r²SCAN+rVV10 predicts that amorphous Al2O3-La2O3-CaO (molar ratio 51.7:20.7:27.6) (remark: a learned potential made the glass) has a harmonic cV at 100 K of 0.218 J/g·K, a harmonic cV at 150 K of 0.332 J/g·K, a harmonic cV at 200 K of 0.423 J/g·K, a harmonic cV at 250 K of 0.494 J/g·K, a harmonic cV at 300 K of 0.549 J/g·K and a harmonic cV at 400 K of 0.622 J/g·K.
r²SCAN+rVV10 gives amorphous S52Ge28Se20 (remark: a learned potential made the glass; this method failed its lab check; its conductivities tend to be low) a thermal conductivity (Allen-Feldman, 600 K) of 0.178 W/(m K).